Computed values

We ran PBEsol on monoclinic MgZnHfTiN4 (space group P2/m, no. 10) (remark: doubtful: the cell and its end members may not have kept one structure) and found that its energy relative to the composition-weighted average of Mg2HfTiN4 and Zn2HfTiN4 in their P2/m forms is -8.905 meV atom⁻¹.